{"formula": "Y5Rh4Si10", "sg": "P4/mbm", "xc": "r2SCAN meta-GGA", "ħω_p [eV]": 3.08, "√⟨v_F²⟩ [×10⁵ m/s]": 4.08, "product of electrical resistivity ρ and carrier mean free path λ [×10⁻¹⁶ Ω m²]": 23.1, "lowest free-carrier plasma energy [eV]": 2.08, "maximum Drude plasma frequency [eV]": 4.46, "resistivity–mean free path product along the best axis [×10⁻¹⁶ Ω m²]": 11.6}
{"formula": "RbLiMn2I8", "sg": "P-3", "xc": "r2SCAN+U+rVV10", "ħω_p [eV]": 1.47, "√⟨v_F²⟩ [×10⁵ m/s]": 2.25, "product of electrical resistivity ρ and carrier mean free path λ [×10⁻¹⁶ Ω m²]": 57.0, "lowest free-carrier plasma energy [eV]": 1.31, "maximum Drude plasma frequency [eV]": 1.54, "resistivity–mean free path product along the best axis [×10⁻¹⁶ Ω m²]": 53.1}
{"formula": "tetragonal ZrNb2W", "sg": "P4/mmm", "xc": "r2SCAN meta-GGA", "ħω_p [eV]": 6.14, "√⟨v_F²⟩ [×10⁵ m/s]": 4.36, "product of electrical resistivity ρ and carrier mean free path λ [×10⁻¹⁶ Ω m²]": 6.49, "lowest free-carrier plasma energy [eV]": 5.21, "maximum Drude plasma frequency [eV]": 6.55, "resistivity–mean free path product along the best axis [×10⁻¹⁶ Ω m²]": 5.55}
{"formula": "monoclinic La2Mg3Ag2", "sg": "C2/m", "xc": "r2SCAN meta-GGA", "ħω_p [eV]": 3.28, "√⟨v_F²⟩ [×10⁵ m/s]": 4.10, "product of electrical resistivity ρ and carrier mean free path λ [×10⁻¹⁶ Ω m²]": 20.2, "lowest free-carrier plasma energy [eV]": 2.42, "maximum Drude plasma frequency [eV]": 4.16, "resistivity–mean free path product along the best axis [×10⁻¹⁶ Ω m²]": 13.8}
{"formula": "PtIn2", "sg": "C2/m", "xc": "r2SCAN meta-GGA", "ħω_p [eV]": 5.34, "√⟨v_F²⟩ [×10⁵ m/s]": 8.29, "product of electrical resistivity ρ and carrier mean free path λ [×10⁻¹⁶ Ω m²]": 15.6, "lowest free-carrier plasma energy [eV]": 4.42, "maximum Drude plasma frequency [eV]": 5.76, "resistivity–mean free path product along the best axis [×10⁻¹⁶ Ω m²]": 13.7}
{"formula": "tetragonal VRh2Zn", "sg": "P4/mmm", "xc": "r2SCAN meta-GGA", "ħω_p [eV]": 3.70, "√⟨v_F²⟩ [×10⁵ m/s]": 3.63, "product of electrical resistivity ρ and carrier mean free path λ [×10⁻¹⁶ Ω m²]": 14.6, "lowest free-carrier plasma energy [eV]": 3.64, "maximum Drude plasma frequency [eV]": 3.83, "resistivity–mean free path product along the best axis [×10⁻¹⁶ Ω m²]": 14.1}
{"formula": "monoclinic V5Mo2", "sg": "C2/m", "xc": "r2SCAN meta-GGA", "ħω_p [eV]": 5.01, "√⟨v_F²⟩ [×10⁵ m/s]": 3.44, "product of electrical resistivity ρ and carrier mean free path λ [×10⁻¹⁶ Ω m²]": 7.55, "lowest free-carrier plasma energy [eV]": 4.90, "maximum Drude plasma frequency [eV]": 5.11, "resistivity–mean free path product along the best axis [×10⁻¹⁶ Ω m²]": 7.25}
{"formula": "orthorhombic MgZrInAl", "sg": "Pmmm", "xc": "r2SCAN meta-GGA", "ħω_p [eV]": 4.84, "√⟨v_F²⟩ [×10⁵ m/s]": 8.04, "product of electrical resistivity ρ and carrier mean free path λ [×10⁻¹⁶ Ω m²]": 18.0, "lowest free-carrier plasma energy [eV]": 4.45, "maximum Drude plasma frequency [eV]": 5.03, "resistivity–mean free path product along the best axis [×10⁻¹⁶ Ω m²]": 16.0}
{"formula": "tetragonal La2MgNiBi", "sg": "P4/mmm", "xc": "r2SCAN+rVV10", "ħω_p [eV]": 3.69, "√⟨v_F²⟩ [×10⁵ m/s]": 5.34, "product of electrical resistivity ρ and carrier mean free path λ [×10⁻¹⁶ Ω m²]": 20.3, "lowest free-carrier plasma energy [eV]": 2.30, "maximum Drude plasma frequency [eV]": 4.22, "resistivity–mean free path product along the best axis [×10⁻¹⁶ Ω m²]": 16.2}
{"formula": "orthorhombic V6FeRu", "sg": "Cmmm", "xc": "r2SCAN meta-GGA", "ħω_p [eV]": 4.81, "√⟨v_F²⟩ [×10⁵ m/s]": 4.50, "product of electrical resistivity ρ and carrier mean free path λ [×10⁻¹⁶ Ω m²]": 10.6, "lowest free-carrier plasma energy [eV]": 4.69, "maximum Drude plasma frequency [eV]": 5.00, "resistivity–mean free path product along the best axis [×10⁻¹⁶ Ω m²]": 9.81}
{"formula": "orthorhombic YSc5Al6", "sg": "Immm", "xc": "r2SCAN meta-GGA", "ħω_p [eV]": 3.13, "√⟨v_F²⟩ [×10⁵ m/s]": 4.59, "product of electrical resistivity ρ and carrier mean free path λ [×10⁻¹⁶ Ω m²]": 25.1, "lowest free-carrier plasma energy [eV]": 3.08, "maximum Drude plasma frequency [eV]": 3.18, "resistivity–mean free path product along the best axis [×10⁻¹⁶ Ω m²]": 24.8}
{"formula": "hexagonal YIr3Cu2", "sg": "P6/mmm", "xc": "r2SCAN meta-GGA", "ħω_p [eV]": 3.24, "√⟨v_F²⟩ [×10⁵ m/s]": 3.41, "product of electrical resistivity ρ and carrier mean free path λ [×10⁻¹⁶ Ω m²]": 17.5, "lowest free-carrier plasma energy [eV]": 3.08, "maximum Drude plasma frequency [eV]": 3.31, "resistivity–mean free path product along the best axis [×10⁻¹⁶ Ω m²]": 16.8}